Simulation summary

B1 C4 Li1 N4 in P-43m, cubic | DD-r2SCANH | calculated largest eigenvalue gap in the neighborhood of the Fermi level 10.87 eV | calculated energy gap between occupied and unoccupied states 10.87 eV